First-principles data

Task: estimate the DFT (PBEsol) result for Mg incorporated on the In sublattice (Mg_In) in AuInGe2N4 in I-4, #82 (1 of 4 replaced).
Answer: length of lattice vector a 4.830 Å, c 8.771 Å, doped-site bond distance d_avg, averaged over the 4 nearest neighbours 2.153 Å and per-atom volume change ΔV/V0 -0.614 %

Task: estimate the SCAN result for LiAlBr4 in Cmmm (remark: doubtful: it includes the strain energy of another functional's geometry).
Answer: enthalpy of formation -1.47 eV atom⁻¹

Q: What does PBE+D2 give for ordered SnS0.5Se1.5 in Pm, #6 (remark: doubtful: it includes the strain energy of another functional's geometry)?
A: The enthalpy of formation is -0.41 eV atom⁻¹.

Q: What does DFT (PBE) give for Al substituting for Zn in Mg4ZnO5 in R-3m (1 in 4)?
A: The length of lattice vector a is 3.028 Å, the c is 36.91 Å, the doped-site bond distance d_avg, averaged over the 6 nearest neighbours is 2.011 Å and the per-atom volume change ΔV/V0 is 0.681 %.